| crystal | system | method | remark | log10 of the probability of reaction per impinging gas molecule at 300 °C, provided the layer does not block it |
|---|---|---|---|---|
| the reaction MoOCl4* → MoCl4* + O* on Mo(110) precovered with 5.3 Cl per nm² | 1.12 nm² cell | harmonic transition-state theory on RPBE//rev-vdW-DF2 | the saddle has no imaginary mode on a rigid slab; the layer rearranges into a higher form than its reference, and a lower one may exist; the barrier may be too low, as DFT didn't follow the whole path | 0.0 |
| reaction Ru(acac)2(CO)2* → Ru(CH3C(O)CHC(CH2)O)(acac)(CO)2* + H* on Ru(0001) precovered with 5.0 H per nm² | 1.59 nm² cell, acac: acetylacetonate | harmonic transition-state theory on r2SCAN+rVV10//rev-vdW-DF2 | the same calculation in rev-vdW-DF2 missed its lab check on clean surfaces' barriers; the search may have missed a lower arrangement of the layer; any barrier to entering the layer is left out; may be too fast, as any rise to the separated fragments isn't counted | 0.0 |